Au4InGaSn2 (Imma) was studied in r2SCAN, where its DOS at the Fermi level (SOC included) equals 0.43 per eV per atom.
HfPt8Cu2 (C2/m) was studied in r2SCAN, where its ρ × λ (worst axis) equals 21.3 ×10⁻¹⁶ Ω m².
dimolybdenum phosphide (P21/m) was studied in r2SCAN, where its unscreened Drude plasma energy equals 3.87 eV, its smallest principal Drude plasma energy ħω_p equals 2.67 eV, its lowest volume plasmon energy Ep equals 23.00 eV, its αs (opaque sample) equals 42 %, its daylight transmission at 10 nm thickness equals 13 % and its spectral width of the hyperbolic regime equals 0.00 eV.
Within HSE06, RbLiHfO3 (Cmcm) is found to have a theoretical minimum direct band gap of 6.06 eV, a theoretical electronic band gap Eg with SOC included of 5.75 eV and a theoretical min. direct gap (incl. SOC) of 6.05 eV.
CaNi4Sn2 (I4/mcm) was studied in r2SCAN, where its elastic stiffness C11 equals 166 GPa, its elastic stiffness C12 equals 83.4 GPa, its elastic stiffness C13 equals 94.5 GPa, its elastic stiffness C33 equals 225 GPa, its elastic stiffness C44 equals 49.3 GPa and its elastic stiffness C66 equals 11.5 GPa.
BaAl2Br8 (P2/c) was studied in HSE06, where its theoretical minimum direct band gap equals 5.51 eV and its theoretical electronic band gap Eg with SOC included equals 5.44 eV.
Sc3AuAl3Sn2 (P-62m) was studied in r2SCAN, where its reflection dip wavelength λ_dip equals 420 nm and its reflectance R(λ_dip) equals 46 %.
Within r2SCAN, Ce3Tl5 (Cmcm) is found to have a magnetic moment per atom of 0.00 μ_B/atom.